| Crystal | Space group | System | Theory | Electrical resistivity at 300 K [μΩ cm] | measured |
|---|---|---|---|---|---|
| B2 TiOs | Pm-3m | - | r²SCAN | 4.3 | - |
| dhcp Ag | - | -4.5% biaxial strain in (0001), no Poisson relaxation | GGA-PBEsol | 1.4 | unstrained Ag (cubic, Fm-3m): resistivity 1.59 μΩ cm (293 K) |
| Pt | Fm-3m | -1.6% uniaxial strain along [110] | GGA-PBEsol | 8.0 | unstrained Pt (Fm-3m): resistivity 10 μΩ cm (293 K, wire) |
| tetragonal HfH₂ | - | under biaxial strain of +1.6% in the (001) plane | GGA-PBEsol | 10.3 | - |
| AlB2-type YB₂ | - | - | r²SCAN | 14.6 | resistivity 39 μΩ cm (298 K) |
| fluorite-type CoSi2 | Fm-3m | +0.75% uniaxial strain along [001] | GGA-PBEsol | 9.2 | unstrained CoSi2 (Fm-3m): resistivity 17.2 μΩ cm (single crystal, 298 K, high residual resistivity from defects) |
| B11 ZrAg | P4/nmm | - | GGA-PBEsol | 14.7 | - |
| NbMoSiC | P6̄m2, no. 187 | lattice parameters set to NbMoAlC values | GGA-PBEsol | 60.2 | - |